Calculated properties

| formula | space group | case | functional | remark | average electron speed at the Fermi level [10⁵ m/s] |
|---|---|---|---|---|---|
| PtAg3 | Pm-3m | at 4 GPa | HSE | - | 10.44 |
| SeTeY2 | No. 160 | +1.5% [11-20] uniaxial strain | GGA-PBEsol | doubtful | 2.899 |